At the r2SCAN+rVV10 level, LiAu4 (Immm) shows a cell volume per atom of 17 Å3/atom. At the evGW@r2SCAN level, LiSr2AuO4 (P4/mmm) shows a calculated direct band gap of 3.864 eV. At the r2SCAN meta-GGA level, SrMg$_2$Hg$_6$ (Immm) (+3.6% (001) biaxial strain) (remark: doubtful) shows an E(ε) − E(0) of 9.552 meV per atom. At the PBEsol+U level, ZnAlNSe (R3m) shows a cell volume per atom of 15 Å3/atom.